At the r2SCAN+rVV10 level, SiMe4 adsorbed on a free monolayer of h-BN (coverage 0.74 per nm², intact) (remark: not checked against measurements) shows a binding energy to the surface (negative if bound) of -0.31 eV.